Calculated properties

PBE run on LuRu2Si2 in I4/mmm, In substituting for Si, 1 in 10 finished: near-Fermi-level density of states (DOS, window half-width ≈ 0.4 eV) = 0.508 states/eV per atom
LDA run on ordered Sn0.5Si0.5O2 in #7, neutral O self-interstitial, 24-atom supercell, referenced to the pure elements (remark: doubtful: it includes the strain energy of another functional's geometry) finished: ΔE_f = 0.57 eV
WC run on ordered Hf0.2Zr0.8 in #187, neutral vacancy on the Hf sublattice, cell size N_atoms = 40 finished: near-Fermi-level density of states (DOS, window half-width ≈ 0.4 eV) = 1.150 states/eV per atom
PET-MAD-S 1.6 (machine-learned potential) run on HfSeTe in #156, 2D slab, 1 layer thick (remark: doubtful: it includes the strain energy of another functional's geometry) finished: ΔE_f = -1.24 eV atom⁻¹
PBEsol run on AlCu in #166, (11-20) face, 5.5 Å slab finished: E_vac − E_F = 4.06 eV
PET-OMAD-S+D3(BJ) (machine-learned potential) run on SiGe2S6 in #5 finished: mean atomic volume = 20.8 Å³ per atom
r²SCAN+D3(BJ) run on Rb2SbCl6, thin (111)-oriented layer, about 12 Å thick, with cesium in place of the outermost rubidium finished: near-Fermi-level density of states (DOS, window half-width ≈ 0.2 eV) = 0.378 states/eV per atom
PET-OMat-S (machine-learned potential) run on Y2Sc2InN5 in #12 finished: bulk modulus B_0 = 165 GPa
HSE06@PBE run on In2GaAlO6 in P-6m2 finished: calculated largest E_g near the Fermi energy = 3.197 eV, calculated energy separation between the highest filled and lowest empty states = 3.197 eV
r2SCAN run on lautite (CuAsS), neutral Cu on the As site, cell size N_atoms = 24 finished: near-Fermi-level density of states (DOS, window half-width ≈ 0.4 eV) = 0.271 states/eV per atom
optB88-vdW run on TaVWN3 in #174 finished: elastic tensor component C33 = 615.2 GPa, elastic tensor component C44 = 147.8 GPa, VRH Poisson's ratio = 0.287
PBE run on Ru5Ni in #31 finished: mean atomic volume = 13.4 Å³ per atom
optB88-vdW run on CuPt-ordered GaAlAs2 in R3m, (11-20) surface, 16.0 Å film finished: CBM depth below vacuum = 4.36 eV
PBE0 run on InGa3Al2N6 in #146 finished: calculated largest E_g near the Fermi energy = 3.946 eV, calculated energy separation between the highest filled and lowest empty states = 3.946 eV
LDA run on LuTlAsCl in #160 finished: orientationally averaged effective hole mass (harmonic average) = 0.814 m_e
PBE0@PBE run on HfSiC2 in #160, (11-20) face, 6.6 Å slab finished: calculated minimum direct band gap = 2.356 eV